Compound; Space group; Method; Result
LiSr2CuAs2; P-6m2; DFT (r2SCAN); "nearest neighbours (Cu–As) 2.51 Å; nearest neighbours (Li–As) 2.51 Å; nearest neighbours (Sr–Cu) 3.27 Å"
(NH4)2Cu2P6O18·8H2O; P-1; r2SCAN+rVV10; "nearest neighbours (H–O) 0.97 Å; nearest neighbours (N–H) 1.02 Å; nearest neighbours (P–O) 1.49 Å; nearest neighbours (Cu–O) 1.92 Å"
Pt1 Rh1 Ta1; Imm2; DFT (r2SCAN); "nearest neighbours (Ta–Rh) 2.73 Å; nearest neighbours (Ta–Pt) 2.78 Å"
La2 Sn9 Sr1; P4/mmm; DFT (r2SCAN); "nearest neighbours (La–Sn) 3.39 Å; nearest neighbours (Sn–Sn) 3.39 Å; nearest neighbours (Sr–Sn) 3.39 Å"
Al3 Co1 Ni1 Pd1 Zr3; P-6; DFT (r2SCAN); "nearest neighbours (Ni–Al) 2.44 Å; nearest neighbours (Zr–Co) 2.65 Å; nearest neighbours (Pd–Al) 2.70 Å"
C4H4ClN3; P2_1/c; r2SCAN+rVV10; "nearest neighbours (H–N) 1.02 Å; nearest neighbours (C–H) 1.08 Å; nearest neighbours (C–N) 1.31 Å; nearest neighbours (C–Cl) 1.76 Å"
O12 Tm4 Zr3; P-1; DFT (r2SCAN); "nearest neighbours (Zr–O) 2.05 Å; nearest neighbours (Tm–O) 2.18 Å"
ScPd4Ag; C2/m; DFT (r2SCAN); "nearest neighbours (Sc–Pd) 2.78 Å; nearest neighbours (Pd–Ag) 2.80 Å"
ordered Cs0.5Li0.5BBr4; R-3; r2SCAN+rVV10; "nearest neighbours (B–Br) 2.02 Å; nearest neighbours (Li–Br) 2.78 Å; nearest neighbours (Cs–Br) 3.71 Å"
Pd3 Si4 Sr2 Zn1; P-4m2; DFT (r2SCAN); "nearest neighbours (Pd–Si) 2.46 Å; nearest neighbours (Zn–Si) 2.52 Å; nearest neighbours (Sr–Si) 3.25 Å"
Cu1 Ga1 Mn1 S4; P4_122; DFT (r2SCAN); "nearest neighbours (Cu–S) 2.26 Å; nearest neighbours (Mn–S) 2.36 Å; nearest neighbours (Ga–S) 2.43 Å"
Ca2PdAu; P21/m; DFT (r2SCAN); "nearest neighbours (Pd–Au) 2.81 Å; nearest neighbours (Ca–Pd) 3.06 Å"